TiN(111) with a complete O monolayer at the would-be N positions and 1/3 ML of H bound to O, surface Ti atom (bonded to 3 O, and to N of the adsorbate; 0.6 Å above the adsorbate-free surface's top heavy atom) beside adsorbed atomic N, adsorbate coverage of 1.08 per nm² / PBEsol ΔSCF on r²SCAN+rVV10 geometries (remark: its lab check passed, but had no case like this; an idealized termination; a bond of the surface opens) / Ti 2p3/2 CLS relative to the substrate component: 0.91 eV
clean (001)-oriented C54 TiSi2 surface, surface Ti atom (bonded to 8 Si, and to Cl of the adsorbate; 0.1 Å above the adsorbate-free surface's top heavy atom) beside reacted SiMe3Cl (split into C3H9Si (on Si and Ti) and Cl (on Ti)), adsorbate coverage of 0.64 per nm² / PBEsol ΔSCF on r²SCAN+rVV10 geometries (remark: its lab check passed, but had no case like this; the thin slab distorts; the surface is metastable, as it has a lower form; other products may be lower) / Ti 2p3/2 CLS relative to the substrate component: 0.87 eV